Calculated properties

HgCsBrCl$_2$ (P4/mbm), no spin / r²SCAN+rVV10 / crystal density 5.05 g/cm3 / cohesive energy 2.51 eV per atom